Computed values

Calculations on P4SeS (P-1) with vdW-DF3-opt2 yield an energy of mixing from P2Se and P2S in the P21/m structure of -1.531 meV/atom.